First-principles data

| Compound | Space group | System | Theory | Remark | Result | measured |
|---|---|---|---|---|---|---|
| Sc2SSe2 | Immm | at 1 GPa | HSE06 | - | calculated band gap E_g 1.19 eV | - |
| Bi1 Mo1 N3 | Pmc2_1, orthorhombic | - | r2SCAN | doubtful | effective mass of electrons 1.07 m0 | - |
| Os3 Ta1 | Pm-3m, cubic | - | vdW-DF-cx | - | calculated band gap E_g 0.00 eV | - |
| CdZrO3 | Pnma | on the lattice of CaZrO3 | PBEsol | without LO-TO splitting | highest phonon wavenumber at q = 0 (without LO–TO splitting) 726 1/cm | - |
| alpha-elemental tin | Fd-3m, cubic | shear strain of +4.5% between the [110] and [001] directions | r2SCAN | - | average nearest-neighbor distance 2.824 Å; min. Sn–1NN distance 2.824 Å; longest Sn–neighbour distance in the first coordination sphere 2.866 Å | - |
| In3Bi2 | C2/m | - | HSE06 | - | calculated band gap E_g 0.00 eV | - |
| TaNb2C2 | R-3m | - | LDA | doubtful: it includes the strain energy of another functional's geometry | E_form -0.65 eV per atom | - |
| diamond (carbon) | - | - | r2SCAN | - | G_Hill 547.5 GPa; polycrystalline Young's modulus (Hill) 1169 GPa; elastic constant C11 1109 GPa; elastic constant C12 121.8 GPa; elastic constant C44 586.8 GPa; Poisson's ratio (Hill) 0.068 | shear modulus 535 GPa (diamond), Young's modulus 1000 GPa (diamond, 298 K), C11 1076 GPa (diamond, single crystal, 298 K, adiabatic), C12 124 GPa (cubic, single crystal), C44 577 GPa (diamond, 293 K), Poisson's ratio 0.07 (diamond, CVD) |
| MnCoNi10 | C2/m | - | PBEsol | - | magnetic moment per atom 0.92 μB per atom | - |
| Ti4MoAl | P4/mmm | on the lattice of V4MoAl | HSE06 | - | density of states within about 0.2 eV of the Fermi energy 0.797 states/eV per atom | - |
| Bi1 K2 Na1 | F-43m, cubic | lattice fixed to that of K2NaSb | mBEEF | - | calculated smallest direct gap 0.704 eV | - |
| Zr2CuAl | I4/mmm | - | PBEsol | - | elastic constant C13 109.2 GPa; elastic constant C33 153.3 GPa; elastic constant C44 79.90 GPa; unscreened plasma energy averaged over polarisation directions 4.587 eV; ω_p (basal plane) 4.909 eV; c-axis unscreened plasma energy 3.865 eV | - |